First-principles data

## LaCoPoO6 [P312]
HISS results
theoretical Eg^dir: 3.958 eV

## BaPt3Cu2 [P6/mmm]
AM05 results
E_f: -0.45 eV atom⁻¹

## SrMgAgSn2 [I-4m2], ε_[001] = -3%, uniaxial
OFR2 results
density of states within about 0.2 eV of the Fermi energy: 0.226 states/eV per atom
uniaxial stress σ (positive in tension): -2.426 GPa

## TaW5Mo2 [I4/mmm]
PET-OMat-S (machine-learned potential) results
remark: without LO-TO splitting
highest-frequency Γ mode without LO–TO splitting: 250 1/cm

## Zr2TiAu [P4/mmm], ε_biax = +1.6% in the (100) plane
r2SCAN-L results
remark: doubtful
mean Fermi velocity ⟨vF⟩: 2.359 10⁵ m/s

## MoRu2Ag [P4/mmm]
PBEsol results
volume per atom: 14.7 A^3/atom

## SrAl2SnSi [I4mm]
SCAN+rVV10 results
remark: doubtful
density of states within about 0.2 eV of the Fermi energy: 0.267 states/eV per atom

## Cd2SeTe [P3m1]
optB88-vdW results
remark: doubtful: the gap is so narrow that the bands may be crossed or inverted
theoretical VBM–CBM gap: 0.04 eV

## ruthenium monosilicide [Pnma], with the lattice vectors of PtSi
PBEsol results
density of states within about 0.2 eV of the Fermi energy: 0.923 states/eV per atom

## CaLaPt4 [Immm]
HSE06 results
E_f: -0.97 eV atom⁻¹

## ZrTiCo2Si2 [Imma]
HSE12s results
volume per atom: 13.8 A^3/atom

## In4GaP3Sb2 [R3m]
LDA results
remark: doubtful: it includes the strain energy of another functional's geometry
E_f: -0.08 eV atom⁻¹

## Ca4Mg4Sn3Ge [I4mm]
SCAN+rVV10 results
remark: doubtful: it includes the strain energy of another functional's geometry
excess enthalpy over a mechanical mixture of P4/nmm CaMgSn and P4/nmm CaMgGe: 9.547 meV atom⁻¹

## K3OI [Pm-3m]
PBEsol results
remark: doubtful
low-frequency dielectric constant: 9.3

## Ti2W3 [R-3m], ε_biax = +1% in the (0001) plane
EAM (force field) results
remark: without LO-TO splitting
highest-frequency Γ mode without LO–TO splitting: 284 1/cm

## Mg2NiZn3 [R-3m]
HSE06 results
lowest zone-center optical phonon frequency (negative if imaginary): 91.41 1/cm

## Cd2HgZnSe4 [Cm]
SOGGA11 results
lowest zone-center optical phonon frequency (negative if imaginary): 33.93 1/cm

## Mg3BeSe4 [P-43m]
PBEsol results
hole effective mass (harmonic mean over directions): 0.516 mₑ
G_VRH: 20.02 GPa
VRH Young's modulus: 53.47 GPa
highest Γ-point phonon frequency of the simulation cell: 441.2 1/cm
excess enthalpy over a mechanical mixture of F-43m MgSe and F-43m BeSe: 42.89 meV atom⁻¹
Poisson's ratio (Voigt–Reuss–Hill average): 0.336

## Hf2Mn [I4/mmm], on the lattice of Ta2Mn
HSE06 results
theoretical VBM–CBM gap: 0.00 eV

## ScRhAu2 [P4/mmm]
BEEF-vdW results
E_f: -0.64 eV atom⁻¹

## GaAlAs2 [P2/m], on the lattice of GaAlP2
PBEsol results
theoretical VBM–CBM gap: 0.00 eV

## Ca6ZrO8 [Fm-3m]
HSE06 results
theoretical Eg^dir: 5.773 eV

## RbMgP [P4/nmm]
PET-OMat-S (machine-learned potential) results
E_f: -0.63 eV atom⁻¹

## CuAl3As2Se2 [P-4m2]
LDA results
hole effective mass (harmonic mean over directions): 0.335 mₑ

## GeVCSn [Cc], at 5 GPa
PET-OMAD-S (machine-learned potential) results
lowest zone-center optical phonon frequency (negative if imaginary): 68.36 1/cm

## BaAu2P4 [Fddd], ε_biax = -1% in the (010) plane
HISS results
theoretical VBM–CBM gap: 0.83 eV

## CaBiO2Cl [P21/m]
PBEsol results
low-frequency dielectric constant: 14.0

## MgLaNi2P2 [P-3m1]
HSE06 results
remark: without LO-TO splitting
highest-frequency Γ mode without LO–TO splitting: 321 1/cm

## Ta2SiGe3 [Cm]
PBEsol results
lowest zone-center optical phonon frequency (negative if imaginary): 125.7 1/cm
λ: 0.269
mean free path of electrons at 300 K: 13.64 nm

## Ge5S2Se2Te [R3m]
PET-MAD-S 1.6 (machine-learned potential) results
B0: 32 GPa

## InAl2P2As [P3m1]
PET-MAD-S 1.6 (machine-learned potential) results
stiffness matrix element C44: 33.07 GPa
Poisson's ratio (Voigt–Reuss–Hill average): 0.276
Vickers hardness HV from an empirical formula: 5.595 GPa
vL (polycrystal): 5.704 km/s
vt (polycrystal): 3.172 km/s
Debye temperature from elastic constants: 370.0 K

## In5P4Sb [Imm2], ε_biax = -2.4% in the (100) plane
GFN1-xTB (tight binding) results
lowest zone-center optical phonon frequency (negative if imaginary): -28.25 1/cm